{"compound": "Ba1 Mg3 S4", "space_group": "P63/mmc", "method": "DFT-r2SCAN", "direction-averaged hole mass mh (harmonic mean) [mₑ]": 0.503}
{"compound": "Au1 C4 Cs3 N4", "space_group": "R3c", "method": "evGW@r2SCAN", "calculated band gap Eg [eV]": 7.05}